First-principles data

## substitutional Ge atom in the top layer of Al(111)
RPBE on rescaled rev-vdW-DF2 geometries results
remark: the same calculation in rev-vdW-DF2 missed its lab check on pure metals
substitution energy (Ge taken from solid Ge, Al returned to solid Al): 0.10 eV
segregation energy (from the like site 4.7 Å deep, negative if this site is favored): -0.35 eV

## amorphous InGaZnO4 of low density (4.75 g/cm³), Zn atom (bonded to 4 O at 1.85 to 2.05 Å), defect-free, quenched sample 8
r²SCAN results
remark: such values missed their lab check; a learned potential made the glass
quadrupole coupling C_Q of ⁶⁷Zn: 31.4 MHz
field-gradient asymmetry η: 0.44

## O vacancy with added NH near the interface of amorphous HfO₂ on amorphous InGaZn₄O₇, d_int = 0.2 Å (in a-HfO₂, from interface #1)
TASK results
remark: one site in one model; the glass itself may hold the carrier; the passivant doesn't stay bonded at the defect; includes a wider rearrangement of the stack; the same calculation in HSE06 missed its lab check
transition level above valence band of amorphous InGaZn4O7 (+3/0): 0.98 eV

## clean W(110), reaction PhNMe2 → C8H10N* + H* (by C-H scission; PhNMe2 = N,N-dimethylaniline), in-plane cell area 1.13 nm²
rev-vdW-DF2//r²SCAN+rVV10 results
remark: not checked against measurements
reaction energy (from the separated reactants to the adsorbed products): -3.88 eV

## reaction TaH3(cyclo[CCHCHCHCH])(Cp)* → TaH3(Cp)* + cyclo[CCHCHCHCH]* on Si-terminated TaSi2(10-12)
rev-vdW-DF2 results
remark: this method puts whole depositions too far uphill; the surface itself rearranges
reaction energy (each species adsorbed separately): -0.69 eV

## B2 MgAg
LAK results
remark: not checked against measurements
product ρλ of resistivity and mean free path (constant mean free path): 9.22 ×10⁻¹⁶ Ω m²

## aqueous cleavage of the Si-C bond of Si(OH)3-CH2OH (a cluster model of a low-k film, as made or after a plasma) by acid hydrolysis with H3O⁺, microsolvated by 3 additional H2O, c(etchant) = 1 mol/L, dissociative path
PBE0-D3(BJ)/SMD//B3LYP-D4 results
remark: this method missed its lab check; the change with temperature is unreliable; probably too high, as the hydronium must stay beside the bond
log10 of the Eyring rate per bond in s⁻¹ (80 °C, 1 mol/L of etchant): -15.0
log10 of the Eyring rate per bond in s⁻¹ (160 °C, 1 mol/L of etchant): -11.7

## MoOCl4 adsorbed on bare α-MoO3(010), coverage 0.77 per nm², intact
r²SCAN+rVV10 results
shortest bond from adsorbate Mo to surface O: 2.42 Å
largest change in Mo-Cl bond length on adsorption: 0.019 Å
largest change in Mo-O bond length on adsorption: -0.001 Å

## reaction SiH4* → SiH3* + H* on Si-terminated CoSi2(111) precovered with 3.6 CO per nm², slab cell with a surface area of 1.12 nm²
harmonic transition-state theory on optB88-vdW//rev-vdW-DF2 results
remark: the same calculation in rev-vdW-DF2 missed its lab check on clean surfaces' barriers
log10 of the forward rate constant in s⁻¹ (200 °C): 4.2
log10 of the forward rate constant in s⁻¹ (300 °C): 5.5
log10 of the forward rate constant in s⁻¹ (400 °C): 6.4
log10 of the backward rate constant in s⁻¹ (300 °C, per site at unit coverages): 4.1
log10 of the reaction probability per collision from the gas (300 °C, if the layer doesn't block it): -5.7

## surface step Ti(CH₃)F₃* + H* → TiF₃* + CH₄* on γ-TiAl(110) terminated by Al
harmonic transition-state theory on r²SCAN+rVV10//rev-vdW-DF2 results
remark: the same calculation in rev-vdW-DF2 missed its lab check on barriers; a much lower path may exist; the slab's lower magnetic state isn't used
log10 of the forward rate constant in s⁻¹ (200 °C, per site at unit coverages): -1.8
log10 of the forward rate constant in s⁻¹ (300 °C, per site at unit coverages): 1.0
log10 of the forward rate constant in s⁻¹ (400 °C, per site at unit coverages): 2.9

## α-cristobalite SiO2(101) with 4.9 single silanols per nm², ordered monolayer of the aminosilane C10H17NSi (O-H* + R-SiMe2(NMe2) → O-SiMe2R* + HNMe2, R = phenyl), 2.45 molecules per nm², 2 per cell
BEEF-vdW on rev-vdW-DF2 geometries results
remark: not checked against measurements
reaction energy per molecule (from the uncoated surface and the gas, negative if favourable): -1.00 eV

## the aqueous equilibrium [Co(H2O)6]²⁺ + CH4N2S ⇌ [Co(CH4N2S)(H2O)5]²⁺ + H2O, ligand, in any protonation state: thiourea
ωB97M-V/SMD//B3LYP-D4 with no outer waters results
remark: this method missed its lab check; the method's mean absolute error on like measurements is 8.1 log units
log10 of the binding constant at 25 °C: 0.0
standard Gibbs energy of reaction at 25 °C: -0.2 kJ/mol

## the gas-phase dissociative electron attachment e⁻ + C2F5CH=CH2 → CH2CHCF2CF2⁻ (as loosely held pieces) + F, parent molecule: 3,3,4,4,4-pentafluoro-1-butene
ωB97M-V//ωB97X-D3(BJ) results
remark: not checked against measurements
thermochemical threshold energy at 0 K: 3.58 eV

## dissociation of rearranged Hf(O)H⁺ into HfH⁺ and O in the gas phase
ωB97M-V//ωB97X-D3(BJ) results
remark: not checked against measurements; spin-contaminated
dissociation energy at 0 K: 7.08 eV

## alpha-Si3N4 (space group P31c), Al on Si's site, on the 6c site with 4 N neighbours at a mean 1.73 Å
HSE06 results
remark: not checked against measurements
emission width at 300 K (electron capture at charge 0): 0.67 eV

## the reaction RhH(CO)4* + O* → RhH(CO)3* + CO2* on Rh(111)
harmonic transition-state theory on optB88-vdW//rev-vdW-DF2 results
remark: the same calculation in rev-vdW-DF2 missed its lab check on barriers; a bond is so stretched that an adsorbate may be little more than its pieces; the barrier may be far too high, as the path may not begin at the reactant's lowest pose; only an estimate, as no saddle converged
log10 of the forward rate constant in s⁻¹ (200 °C, per site at unit coverages): -1.2
log10 of the forward rate constant in s⁻¹ (300 °C, per site at unit coverages): 1.3
log10 of the forward rate constant in s⁻¹ (400 °C, per site at unit coverages): 3.0

## diamond cubic Si, Bi–N defect pair (Bi_Si–Nᵢ), charge 0, Cs symmetry, local vibrational mode: the 2nd highest of 3
RPBE at r²SCAN's lattice results
harmonic wavenumber (64-site cell, one k-point): 673 cm-1

## otherwise H-covered 4H-SiC(000-1) with bilayer steps, reaction H(g) + Cl* → HCl(g) (abstraction by a radical) at a surface Si atom at a step's edge, a neighbouring Si bears H, 2.62 nm² cell
ωB97M-V//r²SCAN+rVV10 results
remark: not checked against measurements
adsorption energy before reaction (negative if bound): 0.02 eV
reaction energy (from the separated reactants to the separated products): 0.46 eV
reaction energy (from the separated reactants to the adsorbed products, before desorption): 0.29 eV
desorption energy of the gaseous product: 0.17 eV

## gaseous ReOBr, name: bromooxorhenium
ωB97M-V//ωB97X-D3(BJ) results
Re 5d share of the orbital emptied by vertical ionization: 63 %
Re 6s share of the orbital emptied by vertical ionization: 33 %
root-mean-square radius of the orbital emptied by vertical ionization: 1.4 Å

## α-SnO (space group P4/nmm), Gd replacing Sn
r²SCAN+rVV10 results
Bader charge of the Gd atom (defect charge +1): 2.06 e

## bare NiSi(010), in the setting Pnma, whose b is the shortest axis, surface Ni atom (bonded to 4 Si, and to C and Mo of the adsorbate; 0.1 Å above the adsorbate-free surface's top heavy atom) beside intact adsorbed Mo(CO)6, coverage 0.89 per nm²
PBEsol ΔSCF on r²SCAN+rVV10 geometries results
remark: its lab check passed, but had no case like this; the thin slab distorts; the surface is metastable, as it has a lower form; its calibration, in a metal, may not carry over; at best metastable, as a reacted form is lower; a bond of the surface opens
core-level Ni 2p3/2 binding energy (from the Fermi level, calibrated to one measured line): 853.12 eV

## CCC* on Si-terminated Mo₃Si(110)
r²SCAN+rVV10//rev-vdW-DF2 results
remark: the same calculation in rev-vdW-DF2 missed its lab check
formation energy (against CH4(g) and H2(g)): 6.12 eV

## polar orthorhombic (Pca21) ZrO2 with Sc on 6.25% of the cation sites and compensating vacancies on 1.56% of the O sites, (111) film at +2% biaxial strain, one quasi-random Zr30Sc2O63 cell, single domain, axis 1 the long one and 3 along the polarization as counted from fluorite
LDA results
remark: not checked against measurements
piezoelectric constant e33: -1.31 C/m²
piezoelectric constant e31: -1.33 C/m²
piezoelectric constant e32: -1.70 C/m²
piezoelectric constant e15: -0.17 C/m²
piezoelectric constant e24: 0.91 C/m²

## polar orthorhombic ZrO₂ (S.G. 29, Pca21), 3.12% O site vacancies, uncompensated, mechanically free, Zr₃₂O₆₂ cell, monodomain, long axis as 1, polarization as 3, sign of P taken from the fluorite reference
LDA results
remark: not checked against measurements
elastic constant C44: 86 GPa
elastic constant C55: 94 GPa
elastic constant C66: 131 GPa

## CsCl-type LiPb, monocrystalline, zero surface specularity, mean over crystallographic orientations
PBEsol + a Boltzmann size-effect model results
remark: not checked against measurements; its bulk resistivity comes from a calculation that missed its lab check; the phonons aren't converged; the lattice has imaginary phonons at 295 K in one or more functionals
thin-film resistivity at 295 K (5 nm thick): 22.0 μΩ cm
thin-film resistivity at 295 K (10 nm thick): 17.0 μΩ cm
thin-film resistivity at 295 K (20 nm thick): 14.7 μΩ cm
thin-film resistivity at 295 K (50 nm thick): 13.4 μΩ cm

## Al/Ir-terminated IrAl(110) with adsorbed HCl
detailed balance with unit sticking on rev-vdW-DF2 results
remark: this method missed its lab check on binding energies
log10 of the desorption rate constant in s⁻¹ (200 °C): 11.4
log10 of the desorption rate constant in s⁻¹ (300 °C): 11.8
log10 of the desorption rate constant in s⁻¹ (400 °C): 12.1

## unsupported w-AlN(0001) film (P6_3mc, 4 cation layers), 2×2 cell, adsorbates: OH⁻ (positive face) and H⁺ (negative face), coverage 3 per 33 Å² on each face
r²SCAN+rVV10 results
remark: not checked against measurements; sensitive to the arrangement of H; the k-mesh can miss a band edge
ionisation energy (polarization's positive face): 4.84 eV
ionisation energy (polarization's negative face): 3.61 eV
electron affinity (polarization's positive face): 2.04 eV
electron affinity (polarization's negative face): 0.80 eV
calculated band gap (counting any surface states): 2.80 eV

## bare monoclinic HfO2(-111), reaction SiMe2(NMe2)2 → SiMe2(NMe2)* + NMe2* (dissociative adsorption), 1.31 nm² cell
r²SCAN+rVV10 results
zero-point correction to the adsorption energy before reaction: -0.01 eV
zero-point correction to the reaction energy (from the separated reactants to the product): -0.01 eV

## the reaction SiN* → N* + Si* on Co/Si-terminated CoSi(100)
rev-vdW-DF2 results
remark: this method missed its lab check; the saddle has no imaginary mode on a rigid slab
activation barrier from the adsorbed reactant: 0.96 eV

## the reaction CO* → C* + O* on Si-terminated NiSi2(111)
optB88-vdW//rev-vdW-DF2 results
remark: not checked against measurements
reaction energy (each species adsorbed separately): 0.46 eV

## rock-salt ZrN (space group Fm3̄m), N-vacancy-assisted migration of N-site As, path: the lowest for long-range travel
RPBE results
remark: a rival form or path lies close; not checked against measurements
migration volume (positive if pressure raises the barrier): 4.3 Å³
slope of the migration barrier with tensile biaxial strain in the (001) plane (minimum over orientations): -369 meV/%
slope of the migration barrier with tensile biaxial strain in the (001) plane (maximum over orientations): 34 meV/%
slope of the migration barrier with tensile strain under uniaxial stress along [100] (minimum over orientations): -152 meV/%
slope of the migration barrier with tensile strain under uniaxial stress along [100] (maximum over orientations): 179 meV/%

## dissociation of TaF₃Cl into TaF₂Cl and F in the gas phase
B2GP-PLYP-D3(BJ)//ωB97X-D3(BJ) results
remark: not checked against measurements
bond dissociation energy at 0 K: 5.76 eV